Computed values

| Formula | Symmetry | Functional | Result |
|---|---|---|---|
| Ag2AuNpCl8 | No. 2 | r²SCAN+U | V_zz at the Ag nucleus 5.38 ×10²¹ V/m²; EFG asymmetry parameter η at the Ag site 0.57 |
| Nb2IrSi2 | No. 12 | r2SCAN | imaginary part of the interband dielectric function at 3 eV 18; imaginary part of the interband dielectric function at 5 eV 10 |
| silver indium molybdate | No. 164 | r²SCAN shifted to the HSE06 gap | static refractive index n(0) 1.93; high-frequency dielectric constant 3.74; refractive index at 589 nm 1.98; long-wavelength birefringence 0.030; Δn(589 nm) 0.026; Abbe no. 30 |
| C4H8F4MoN2O4Zn | No. 152 | r²SCAN+rVV10 | average N Bader charge -1.31 e; average H Bader charge 0.40 e; average Zn Bader charge 1.44 e; average Mo Bader charge 2.95 e; average C Bader charge 0.55 e; average O Bader charge -1.07 e |